Computed values

* FeMnO$_{3}$ (Ibca): r²SCAN+U (remark: without scattering by spins) a-axis lattice thermal conductivity κ$_{lat}$ at 300 K (r2SCAN+U, phonon BTE) 8.99 W/m-K, κ$_{lat}$,b (300 K, BTE, r²SCAN+U) 7.94 W/m-K, c-axis lattice thermal conductivity at 300 K from the Boltzmann transport equation with r2SCAN+U 8.70 W/m-K, largest eigenvalue of κ$_{lat}$ (r2SCAN+U, phonon BTE, T = 300 K) 8.99 W/m-K, κ$_{l}$,avg (300 K, isotopically pure, BTE, r²SCAN+U) 8.55 W/m-K
* Ta$_{2}$NiMg$_{2}$O$_{8}$ (C2/c): r²SCAN+U (remark: without scattering by spins) a-axis lattice thermal conductivity κ$_{lat}$ at 300 K (r2SCAN+U, phonon BTE) 4.98 W/m-K, κ$_{lat}$,b (300 K, BTE, r²SCAN+U) 5.23 W/m-K, c-axis lattice thermal conductivity at 300 K from the Boltzmann transport equation with r2SCAN+U 6.81 W/m-K, largest eigenvalue of κ$_{lat}$ (r2SCAN+U, phonon BTE, T = 300 K) 6.97 W/m-K, κ$_{l}$,avg (300 K, isotopically pure, BTE, r²SCAN+U) 5.70 W/m-K
* MgTiV(PO4)3 (R3c): r²SCAN+U (remark: without scattering by spins) a-axis lattice thermal conductivity κ$_{lat}$ at 300 K (r2SCAN+U, phonon BTE) 3.18 W/m-K, κ$_{lat}$,b (300 K, BTE, r²SCAN+U) 3.43 W/m-K, c-axis lattice thermal conductivity at 300 K from the Boltzmann transport equation with r2SCAN+U 3.24 W/m-K, largest eigenvalue of κ$_{lat}$ (r2SCAN+U, phonon BTE, T = 300 K) 3.59 W/m-K, κ$_{l}$,avg (300 K, isotopically pure, BTE, r²SCAN+U) 3.38 W/m-K
* orthorhombic Nb$_{2}$CuO$_{6}$: r²SCAN+U (remark: without scattering by spins) a-axis lattice thermal conductivity κ$_{lat}$ at 300 K (r2SCAN+U, phonon BTE) 3.35 W/m-K, κ$_{lat}$,b (300 K, BTE, r²SCAN+U) 5.17 W/m-K, c-axis lattice thermal conductivity at 300 K from the Boltzmann transport equation with r2SCAN+U 4.96 W/m-K, largest eigenvalue of κ$_{lat}$ (r2SCAN+U, phonon BTE, T = 300 K) 5.17 W/m-K, κ$_{l}$,avg (300 K, isotopically pure, BTE, r²SCAN+U) 4.53 W/m-K